formula  case  method  remark  result
clean GaAs(110) with its in-plane lattice constants changed by −3.0%  reaction Ga(CH3)3(g) → Ga(CH3)2* + CH3* (dissociative adsorption; Ga(CH3)2 goes to the As atom and CH3 to the Ga atom) at two bonded surface atoms (bare Ga and bare As), surface cell area 1.27 nm²  r²SCAN+rVV10  not checked against measurements  E_ads of the unreacted molecule (negative = bound) -0.95 eV; overall reaction energy, from the separated reactants to the product -1.33 eV
dimerized Si(100)-(2×1) with one terminal Si-Cl bond per dimer atom  etch step Cl2(g) → Cl (held as an anion, near the surface but with no covalent bond to it) + Cl (on the site's own Si and its neighbour Ge), with the surface's Si-Ge parted (the first reaction of Cl2 near the Si-Ge back bond of (*Ge)2(*GeCl)SiCl; Ge in place of three of the site's Si neighbours), 1.18 nm² supercell  HSE06-D3(BJ)//r²SCAN+rVV10 with a ωB97M-V cluster correction  not checked against measurements  adsorption energy ΔE_ads of the unreacted species (more negative = more strongly bound) -0.18 eV; energy of the product state with respect to the non-interacting reactants 0.33 eV
hydroxylated m-HfO2(-111) (2.3 terminal OH nm⁻², 2.3 bridging OH nm⁻²)  reaction O-H* + ZnCl2 → O-ZnCl* + HCl (first ligand exchange), 1.31 nm² surface cell  HSE06-D3(BJ)//r²SCAN+rVV10  not checked against measurements  binding energy of the reactant to the surface (negative if bound) -2.67 eV; ΔE from infinitely separated reactants to infinitely separated products 0.33 eV; energy of the separated products relative to the separated reactants for the best site identified -0.23 eV; net energy change for adsorption plus surface reaction, starting from separated reactants and excluding product desorption -0.35 eV; desorption energy of the gaseous byproduct 0.68 eV
otherwise chlorine-terminated Ge(001) 2x1 surface  reaction SiH3Cl(g) → SiH3* + Cl* (dissociative adsorption) at the two atoms of one dimer (bare Ge and bare Ge), surface cell area 2.56 nm²  RPBE//r²SCAN+rVV10  not checked against measurements  E_ads of the unreacted molecule (negative = bound) -0.06 eV; overall reaction energy, from the separated reactants to the product -0.58 eV
hydroxylated α-cristobalite SiO2(101) (single silanols, 4.9 OH/nm²)  reaction O-Ge(OMe)3* + H2O → O-Ge(OH)(OMe)2* + MeOH (co-reactant's ligand exchange; following O-H* + Ge(OMe)4 → O-Ge(OMe)3* + MeOH; the grafted Ge is bonded to one O of the surface), 1.63 nm² surface cell  HSE06-D3(BJ)//r²SCAN+rVV10  not checked against measurements  binding energy of the reactant to the surface (negative if bound) -0.76 eV; ΔE from infinitely separated reactants to infinitely separated products 0.12 eV; energy of the separated products relative to the separated reactants for the best site identified 0.04 eV; net energy change for adsorption plus surface reaction, starting from separated reactants and excluding product desorption -0.63 eV; desorption energy of the gaseous byproduct 0.75 eV
hydroxylated α-Al2O3(0001), with 15.3 bridging OH per nm²  reaction O-AlMe(OiPr)* + O3 → O-Al(OiPr)(CH2-OOOH)* (oxidant's insertion; following O-H* + AlMe2(OiPr) → O-AlMe(OiPr)* + CH4; the grafted Al is bonded to one O and one OH of the surface), 1.37 nm² cell  HSE06-D3(BJ)//r²SCAN+rVV10  not checked against measurements; an electron probably moves on adsorption; its electronic state is in doubt; the surface has already gained unpaired spins  E_ads of the unreacted molecule (negative = bound) -0.89 eV
β-Si3N4(10-10) with 4.5 NH2 and 4.5 NH per nm²  etch step (*N)SiF3 + HF(g) → *NH + SiF4(g) (HF breaking the last Si-N back bond; once the site has reacted with 2 HF; the site also has a dative bond to *NH2), 1.32 nm² cell  RPBE//r²SCAN+rVV10  not checked against measurements  adsorption energy ΔE_ads of the unreacted species (more negative = more strongly bound) -0.48 eV; relative energy of the separated products (separated reactants = 0) -1.07 eV; energy of reaction from infinitely separated reactants to surface-bound products prior to desorption -1.14 eV; desorption energy E_des of the volatile product 0.07 eV
slab of GaN(10-10) with one NH2 adsorbed at each top-layer Ga site and one H at each top-layer N site  etch step *NH + HF(g) → F (held as an anion, near the surface but with no covalent bond to it) + *NH-H (HF splitting its H-F bond), 0.99 nm² supercell  RPBE//r²SCAN+rVV10  not checked against measurements  adsorption energy ΔE_ads of the unreacted species (more negative = more strongly bound) -0.27 eV
(100)-oriented Si0.5Ge0.5 with a 2×1 surface whose dimer atoms each carry one H  etch step (*Ge)2(*SiH)Ge• + HCl(g) → (*Ge)2(*SiH)GeCl + H(g) (the dangling bond taking Cl from HCl), 1.22 nm² supercell  rev-vdW-DF2//r²SCAN+rVV10  not checked against measurements; one random arrangement of the alloy  adsorption energy ΔE_ads of the unreacted species (more negative = more strongly bound) -0.23 eV; relative energy of the separated products (separated reactants = 0) 0.90 eV; energy of reaction from infinitely separated reactants to surface-bound products prior to desorption 0.86 eV; desorption energy E_des of the volatile product 0.04 eV
bare monoclinic ZrO2(-111)  ligand transfer O* + SiF4 → O-SiF3* + F*, which hands F to a top Zr atom (originally bonded to 6 O), 1.33 nm² cell  RPBE//r²SCAN+rVV10  not checked against measurements  adsorption energy E_ads prior to reaction, with negative values for exothermic adsorption -0.46 eV; reaction energy ΔEr from the isolated reactants to the product -0.78 eV
hydroxylated hexagonal La2O3(0001), with 10.0 OH per nm²  reaction O-AlEt2* + H2O → O-AlEt(OH)* + C2H6 (co-reactant's ligand exchange; following O-H* + AlEt3 → O-AlEt2* + C2H6; the grafted Al is bonded to one O and one OH of the surface), 1.20 nm² cell  rev-vdW-DF2//r²SCAN+rVV10  not checked against measurements  E_ads of the unreacted molecule (negative = bound) -0.70 eV; reaction energy after desorption of the gaseous product, relative to the separated reactants -1.32 eV; ΔE_rxn from the separated reactants to the separated products, at the most favourable site found -1.93 eV; E_rxn with the gaseous product still adsorbed, relative to the separated reactants -1.60 eV; desorption energy E_des (gaseous product) 0.29 eV
otherwise H-covered C(001)-2×1 (diamond)  reaction H(g) + CH3* → CH4(g) (abstraction by a radical) at a surface C atom, co-adsorbed H on an adjacent C, slab supercell with 1.01 nm² surface area per side  rev-vdW-DF2//r²SCAN+rVV10  not checked against measurements  E_ads of the unreacted molecule (negative = bound) -0.03 eV; reaction energy after desorption of the gaseous product, relative to the separated reactants -0.85 eV; E_rxn with the gaseous product still adsorbed, relative to the separated reactants -0.97 eV; desorption energy E_des (gaseous product) 0.11 eV
bare rutile SnO2(110) slab  etch step *SnCl2 + HCl(g) → *SnCl2-Cl + H (on 1 O) (HCl splitting its H-Cl bond; once the site has reacted with 2 HCl), 1.29 nm² supercell  r²SCAN+rVV10  not checked against measurements; sensitive to the slab's thickness  adsorption energy ΔE_ads of the unreacted species (more negative = more strongly bound) -0.33 eV